La3NiGa (C2/m) by r²SCAN -> bulk modulus K 45 GPa
Ge2Po (Cmcm) by r2SCAN+D4 -> volumetric mass density 6.78 g/cm³, E_hull (compound itself excluded from the hull) 85 meV atom⁻¹, DOS(E_F) 0.178 per eV per atom
tetragonal Al4FeSc2Si2 (I4/mmm) by r²SCAN -> enthalpy of formation -0.48 eV per atom
tetragonal MnMgTe2 (I-42d) by r2SCAN, with PBEsol+U's ε∞ -> maximum thickness-mode coupling k_t² for longitudinal bulk acoustic waves 0.1 %, piezoelectric voltage coefficient g_33 along the direction of its maximum 31.4 mV m/N, largest ratio of the squared effective piezoelectric coefficient e31,f to the absolute permittivity 0.1 GPa, maximum thickness-shear mode (TSM) coupling k² 0.4 %
monoclinic Pd13Te2 (C2/m) by r²SCAN -> bulk modulus K 157 GPa
tetragonal Al3CuSb2Te2 (P-4m2), temperature: 300, grain: 20, mass of: Sb, mass: 74.9 by Boltzmann equation in the hybrid HSE06, with Sb's mass set to 74.9 -> orientationally averaged κ_ph at T = 300 K from the BTE with HSE06 force constants and an artificial mass for one element 11.67 W/(m K), largest principal value of the HSE06 BTE lattice thermal conductivity tensor at 300 K after mass substitution on one element 14.01 W/(m K), smallest principal value of the HSE06 BTE lattice thermal conductivity tensor at 300 K with the mass of one element artificially altered 6.97 W/(m K), phonon thermal conductivity anisotropy (highest/lowest direction) at 300 K from the Boltzmann equation in HSE06, with mass substitution on one element 2.01, HSE06-BTE mean phonon thermal conductivity κ_ph at 300 K with no isotope disorder and the mass of one element substituted 11.95 W/(m K), mean frequency-normalised phonon broadening at 300 K from HSE06 Boltzmann transport with one element's atomic mass artificially changed 0.76 %
Gd3ScO6 (Cmc21) by r²SCAN -> enthalpy of formation -3.71 eV per atom
hexagonal ZnSc2N (P6_3/mmc) by r2SCAN, with independent particles -> k_film(248 nm) 1.67, index of refraction of the film at 248 nm 2.36